ZrNiCuAl (space group P6₃mc); DFT-LDA; electronic density of states near the Fermi level (within about 0.2 eV) 0.575 states/eV per atom
tetragonal HfO₂; r2SCAN meta-GGA; lowest optical-branch frequency at the BZ center (negative for an imaginary mode) 69.15 cm⁻¹